Computed values

- Br2 Cl4 Li3 Na3 [C2/m, No. 12]: r2SCAN+D3(BJ) (remark: doubtful: it includes the strain energy of another functional's geometry) energy of mixing ΔE_mix (reference states: Li₃Cl₂Br and Na₃Cl₂Br, both in space group Immm) 17.87 meV atom⁻¹
- Hf2SnS6 [C2/m], sheet, 1 layer: r2SCAN+D3(BJ) effective mass of electrons 0.47 m₀